Calculated properties

Formula & Symmetry & Case & Functional & Remark & Result \\
\hline
In1 Pd1 Sb1 & Fmmm & lattice parameters set to AgInSb values & GGA-PBEsol & - & mean nearest-neighbour distance 2.913 Å; average Pd-site bond length (10 nearest neighbors) 2.936 Å \\
Ag1 Ga1 Sn2 & P4/mmm & - & GGA-PBEsol & - & mean density of states in a window of roughly ±0.2 eV centred on E_F 0.395 states/eV per atom; average Fermi velocity 9.188 10⁵ m/s; direction-averaged Drude plasma frequency 8.120 eV; ħω_p,ab 8.963 eV; Drude plasma energy ħω_p along the c axis 6.092 eV; ⟨ρλ⟩ (orientational average) 9.310 10⁻¹⁶ Ω m² \\
Mo1 O6 Zn3 & R-3 & - & GGA-PBEsol & - & directionally averaged hole effective mass (harmonic mean) 2.571 m₀ \\
barium monoxide & P4_2/mnm & - & r²SCAN & - & lowest zone-center optical phonon frequency (negative if imaginary) 28.51 cm⁻¹ \\
Sc2GeSe4 & Fd-3m & - & DFT-LDA & - & ΔH_f -1.24 eV per atom \\
Al4 Cu1 Rh3 & P4/mmm & - & GGA-PBEsol & without LO-TO splitting & highest optical phonon frequency at Γ 398 cm⁻¹ \\
Mg6 O8 Ti1 & Fm-3m & +0.75% axial strain in the [001] direction & GGA-PBEsol & - & mean atomic volume 10.0 Å³ per atom \\
Al3 As2 P1 & P6_3mc & - & sX-LDA & - & theoretical energy band gap 1.96 eV \\
Hf1 Pt2 Se5 Te1 & Cm & - & evGW@r2SCAN & - & theoretical energy band gap 1.31 eV \\
Cu2 S2 Se1 Zr1 & Cm & - & HSE & - & theoretical energy band gap 1.37 eV \\
B5 C1 Zr6 & P4/mmm & - & HSE & - & theoretical energy band gap 0.00 eV \\
NaGaSe2 & I-42d & - & DSH & - & theoretical energy band gap 3.60 eV \\
delta-tungsten carbide & - & +2.4% axial strain in the [0001] direction & rev-vdW-DF2 & - & lowest zone-center optical phonon frequency (negative if imaginary) 535.6 cm⁻¹ \\
As2 Ba1 Ni2 & I4/mmm & lattice parameters set to BaRu2As2 values & PBEsol+DMFT & - & maximum long-time d-shell magnetic moment in the paramagnetic phase 0.079 μB; max. d-shell μ_inst 1.013 μB; quasiparticle mass renormalization 1.274 \\
Mg2PH & R-3m & - & GGA-PBEsol & - & theoretical energy band gap 0.00 eV \\
Nb2 Ru3 Y1 & P4/mmm & - & rev-vdW-DF2 & - & mean density of states in a window of roughly ±0.2 eV centred on E_F 0.968 states/eV per atom \\